Computed values

Task: estimate the r2SCAN result for Mg4TiNbRh4 (Cmmm).
Answer: shear modulus 57 GPa and Young's modulus 143 GPa

Q: What does r2SCAN give for hexagonal C4Hf2TaW (P63/mmc)?
A: The shear modulus is 214 GPa and the Young's modulus is 520 GPa.

Task: estimate the r2SCAN result for triclinic AlMoO7V (P-1).
Answer: shear modulus 33 GPa and Young's modulus 90 GPa

Q: What does r2SCAN give for WTeO6 (R-3)?
A: The shear modulus is 109 GPa and the Young's modulus is 226 GPa.

Q: What does r2SCAN give for YScIr2 (Fm-3m)?
A: The shear modulus is 44.8 GPa and the Young's modulus is 123 GPa.

Task: estimate the r2SCAN result for trigonal GaGeMgN3 (P3m1).
Answer: shear modulus 95 GPa and Young's modulus 239 GPa

Q: What does r2SCAN+U give for lanthanum dititanate pyrochlore?
A: The shear modulus is 95 GPa and the Young's modulus is 243 GPa.

Q: What does PBEsol give for rhombohedral CCdTa2 (R-3m)?
A: The shear modulus is 78 GPa and the Young's modulus is 202 GPa.